DFT results

We ran BEEF-vdW on Fr3Bi (Fm-3m) and found that its computed VBM–CBM gap is 0.0 eV. We ran GGA-PBEsol on the (110) surface of Pd4In3Al (P4/mmm) (8.9 Å film) and found that its computed VBM–CBM gap is 0.0 eV.